Simulation summary

Q: What does r2SCAN on r2SCAN+rVV10 geometries give for a surface O atom (bonded to H and Si, and to Hf of the adsorbate; donating an H bond to O; level with the adsorbate-free surface's top heavy atom; one of 2 alike) beside the adsorbed product of the step O-H* + Hf(NMe2)4 → O-Hf(NMe2)3* + HNMe2 on OH/4H-SiC(0001) (1 OH on every top-layer Si) (coverage 1.02 per nm²) (remark: an idealized termination; the product may have lower forms)?
A: The Bader charge of O (ground state) is -1.50 e, the Bader charge of O (with the core hole, counting its charge) is -0.94 e and the range of the initial-state O 1s shifts over the like atoms (highest less lowest) is 0.17 eV.

Task: estimate the r²SCAN result for Mg on Hf's site next to N on O's site in HfZrO4 [Pc] (polar orthorhombic phase, Hf and Zr in alternate (001) planes, charge -1, on the O site with 2 Hf at 2.04 to 2.14 Å and 1 Zr at 2.17 Å).
Answer: Bader charge of O (one atom 4.0 Å from the defect's centre) -1.33 e and Bader charge of Zr (one atom 4.2 Å from the defect's centre) 2.66 e

Q: What does r²SCAN give for a vacancy of Sr in tetragonal SrTiO3 [I4/mcm] (charge -2)?
A: The Bader charge of O (one atom 4.8 Å from the defect's centre) is -1.32 e.

Q: What does r²SCAN give for a nearest-neighbor Hf_In–v_Ga pair in monoclinic GaInO4Zn [P2/m] (Ga and Zn ordered in rows, charge -2, on the In site with 6 O at 2.15 to 2.21 Å, atom: O with 1 Hf at 1.97 Å and 2 In at 2.12 to 2.15 Å, 2.0 Å from the defect)?
A: The Bader charge of O (ground state) is -1.24 e and the change in the Bader charge of O (from the perfect crystal) is 0.06 e.

Task: estimate the r2SCAN on r2SCAN+rVV10 geometries result for an O atom (bonded to Ru; one of 2 alike) of intact adsorbed RuO4 on Si(111), with one H on each top Si atom (coverage 0.87 per nm²) (remark: at best metastable, as a reacted form is lower; a bond of the surface opens).
Answer: Bader charge of O (ground state) -0.61 e

Task: estimate the r2SCAN on r2SCAN+rVV10 geometries result for an O atom (bonded to C, and to Zn of the surface) of intact adsorbed acetic acid on hydroxylated (0001) surface of wurtzite ZnO with 5.6 bridging OH groups per nm² (coverage 0.92 per nm²) (remark: the slab has an unscreened polarization field; at best metastable, as a reacted form is lower; a bond of the surface opens).
Answer: Bader charge of O (ground state) -1.28 e, Bader charge of O (with the core hole, counting its charge) -0.74 e and adsorbate's gain of Bader electrons with the core hole (which overstates the charge transfer) 0.32

Task: estimate the r2SCAN on r2SCAN+rVV10 geometries result for an O atom (bonded to C and Si; one of 3 alike) of gaseous tris(tert-butoxy)(hydroxy)silane (Si(OH)(OtBu)3) (isolated molecule).
Answer: Bader charge of O (ground state) -1.40 e and Bader charge of O (with the core hole, counting its charge) -0.79 e

Q: What does r2SCAN on r2SCAN+rVV10 geometries give for an O atom (bonded to H and P; donating an H bond to O; O-P 1.55 Å) of intact adsorbed BuPO3H2 on hydroxylated monoclinic HfO2(-111), with 2.3 terminal OH and 2.3 bridging OH per nm² (coverage 0.76 per nm²) (remark: at best metastable, as a reacted form is lower)?
A: The Bader charge of O (ground state) is -1.48 e, the Bader charge of O (with the core hole, counting its charge) is -0.84 e and the adsorbate's gain of Bader electrons with the core hole (which overstates the charge transfer) is 0.16.